First-principles data

r2SCAN run on VOs (space group Pm-3m) finished: real permittivity ε′ at 633 nm = 12, imaginary dielectric function ε2(633 nm) = 26
r2SCAN run on tetragonal Nb5Zn (space group P4/mmm, no. 123) finished: real permittivity ε′ at 633 nm = -7.5, imaginary dielectric function ε2(633 nm) = 25
r2SCAN run on orthorhombic Cu2TiSn (space group Pmmn, no. 59) finished: real permittivity ε′ at 633 nm = 0.43, imaginary dielectric function ε2(633 nm) = 15
r2SCAN run on hexagonal Hf3O (space group P6322, no. 182) finished: real permittivity ε′ at 633 nm = 6.7, imaginary dielectric function ε2(633 nm) = 17
r2SCAN run on tetragonal Hf2Nb2Ru (space group I4/mmm, no. 139) finished: real permittivity ε′ at 633 nm = 1.0, imaginary dielectric function ε2(633 nm) = 24
r2SCAN run on ZrVP (space group P4/nmm) finished: real permittivity ε′ at 633 nm = 1.7, imaginary dielectric function ε2(633 nm) = 23
r2SCAN run on orthorhombic MoGaGe (space group Fdd2, no. 43) finished: real permittivity ε′ at 633 nm = 12, imaginary dielectric function ε2(633 nm) = 23
r2SCAN run on rhombohedral Sc4Ir3Zn (space group R-3m, no. 166) finished: real permittivity ε′ at 633 nm = -6.8, imaginary dielectric function ε2(633 nm) = 13
r2SCAN run on tetragonal HfNi15Si4 (space group P4/mmm, no. 123) finished: real permittivity ε′ at 633 nm = -10, imaginary dielectric function ε2(633 nm) = 32
r2SCAN run on hexagonal ZrPtIn (space group P-62c, no. 190) finished: real permittivity ε′ at 633 nm = 10, imaginary dielectric function ε2(633 nm) = 31
r2SCAN run on tetragonal Sc2ZrPt2 (space group P4/mbm, no. 127) finished: real permittivity ε′ at 633 nm = -4.6, imaginary dielectric function ε2(633 nm) = 19
r2SCAN run on monoclinic La2Pt6Ge (space group C2/m, no. 12) finished: real permittivity ε′ at 633 nm = -1.6, imaginary dielectric function ε2(633 nm) = 24
r2SCAN+rVV10 run on tetragonal In4PbBi3 (space group I4/mcm, no. 140) finished: real permittivity ε′ at 633 nm = -33, imaginary dielectric function ε2(633 nm) = 31
r2SCAN run on tetragonal VFe8 (space group I4/mmm, no. 139) finished: real permittivity ε′ at 633 nm = 0.87, imaginary dielectric function ε2(633 nm) = 24
r2SCAN run on orthorhombic Sc2IrPdIn4 (space group Amm2, no. 38) finished: real permittivity ε′ at 633 nm = -1.7, imaginary dielectric function ε2(633 nm) = 18
r2SCAN run on ScNbPd14 (space group P4/mmm) finished: real permittivity ε′ at 633 nm = -7.1, imaginary dielectric function ε2(633 nm) = 29